orthorhombic Si1 Ti1 (space group Pnma), dissolved Ni, rich limits from the elemental reference phases or the onset of spontaneous vacancy formation, neglecting secondary compound phases by RPBE on r²SCAN geometries (remark: the same calculation in r2SCAN missed its lab check; this route is in doubt) => equilibrium activation energy for diffusion by the Si vacancy mechanism, relative to its most stable site (Ti-rich limit) 3.63 eV, equilibrium Ea for Si-vacancy-assisted diffusion from the ground-state site, Si-rich 5.18 eV
orthorhombic Rh1 Si1 (space group Pnma), dissolved Na, rich limits from the elemental reference phases or the onset of spontaneous vacancy formation, neglecting secondary compound phases by r²SCAN (remark: this method missed its lab check; this route is in doubt) => equilibrium activation energy for diffusion by the Si vacancy mechanism, relative to its most stable site (Rh-rich limit) 2.02 eV, equilibrium Ea for Si-vacancy-assisted diffusion from the ground-state site, Si-rich 5.02 eV
cubic Ru1 Si1 (space group Pm-3m), dissolved Ta, rich limits from the elemental reference phases or the onset of spontaneous vacancy formation, neglecting secondary compound phases by optB86b-vdW on r²SCAN geometries (remark: the same calculation in r2SCAN missed its lab check; may not be converged with the cell's size; this route is in doubt) => equilibrium activation energy for diffusion by the Si vacancy mechanism, relative to its most stable site (Ru-rich limit) 3.86 eV, equilibrium Ea for Si-vacancy-assisted diffusion from the ground-state site, Si-rich 4.80 eV
tetragonal Si2 W1 (space group I4/mmm), dissolved Sb, rich limits from the elemental reference phases or the onset of spontaneous vacancy formation, neglecting secondary compound phases by RPBE on r²SCAN geometries (remark: the same calculation in r2SCAN missed its lab check; may not be converged with the cell's size; this route is in doubt) => equilibrium activation energy for diffusion by the Si vacancy mechanism, relative to its most stable site (W-rich limit) 1.33 eV, equilibrium Ea for Si-vacancy-assisted diffusion from the ground-state site, Si-rich 1.79 eV
ZrSi2 (space group Cmcm), dissolved Cd, rich limits set by the pure elements or spontaneous vacancies, ignoring other compounds by optB86b-vdW on r²SCAN geometries (remark: the same calculation in r2SCAN missed its lab check) => equilibrium activation energy for diffusion by the Si vacancy mechanism, relative to its most stable site (Zr-rich limit) 1.22 eV, equilibrium Ea for Si-vacancy-assisted diffusion from the ground-state site, Si-rich 2.22 eV
TaSi2 (space group P6222), dissolved Rh, rich limits set by the pure elements or spontaneous vacancies, ignoring other compounds by r²SCAN (remark: this method missed its lab check) => equilibrium activation energy for diffusion by the Si vacancy mechanism, relative to its most stable site (Ta-rich limit) 1.99 eV, equilibrium Ea for Si-vacancy-assisted diffusion from the ground-state site, Si-rich 3.67 eV